Task: estimate the r2SCAN result for the (10-17) facet of Sc₅N₄ (scandium nitride) (R-3m, No. 166).
Answer: surface energy 1.51 J/m2

Q: What does r2SCAN give for Pb₂Sc₄HfO₁₂ (lead scandium hafnium oxide) (P1, No. 1)?
A: The energy above competing phases is 25 meV/atom.

Q: What does r2SCAN give for LiBaAgSnS4 (I-4)?
A: The net moment is 0.00 μB/atom.

Task: estimate the r2SCAN result for the (10-12) facet of Ca₅Si₃ (calcium silicide) (P6₃/mcm, No. 193).
Answer: surface energy 0.56 J/m2

Task: estimate the r2SCAN result for Ba₃NSe (Cmcm, No. 63).
Answer: energy of formation -1.16 eV/atom

Q: What does r2SCAN give for intermetallic Pd₄Ag₄Au (I4/mmm, No. 139)?
A: The theoretical band gap is 0.00 eV.

Q: What does r2SCAN give for Nb₄Al₂C₃ (niobium aluminum carbide) (P6₃/mmc, No. 194)?
A: The shear modulus is 104 GPa and the Young's modulus is 265 GPa.

Task: estimate the r2SCAN result for TiRu7O16 (Immm).
Answer: bulk modulus 261 GPa